Computed values

rhombohedral PbNiC2O6 [#166], under 2.5 GPa / LAK / calculated band gap 2.70 eV
rhombohedral GeBi2Te4 [#166], R-3m chemical order, 40% hetero-pairs / r2SCAN+rVV10 / calculated band gap 0.80 eV [measured: GeBi2Te4 (R-3m): band gap 0.23 eV]